Calculated properties

Calculations on cubic carbon [Fd-3m] (under (001)[100] shear, all other stress components relaxed) with DFT-r2SCAN yield a d(C–C) (most elongated C–C bond, shear strain γ = 0%) of 1.541 Å, a d(C–C) (most elongated C–C bond, shear strain γ = 1.4%) of 1.548 Å, a d(C–C) (most elongated C–C bond, shear strain γ = 3.5%) of 1.558 Å, a d(C–C) (most elongated C–C bond, shear strain γ = 7%) of 1.578 Å, a d(C–C) (most elongated C–C bond, shear strain γ = 10.5%) of 1.599 Å and a d(C–C) (most elongated C–C bond, shear strain γ = 14%) of 1.622 Å.